Calculated properties

anisotropic Eliashberg theory in PBEsol run on GeNi₆Pr₁₂ [Im-3, no. 204] finished: anisotropic Eliashberg Tc = 4.1 K
anisotropic Eliashberg theory in PBEsol run on CuMg₃Sc₄ [P4/mmm, no. 123] finished: anisotropic Eliashberg Tc = 0.9 K
anisotropic Eliashberg theory in PBEsol run on B2 CdY finished: anisotropic Eliashberg Tc = 0.4 K
anisotropic Eliashberg theory in PBEsol run on In₃ZnZr₂ [Cmmm, no. 65] finished: anisotropic Eliashberg Tc = 0.0 K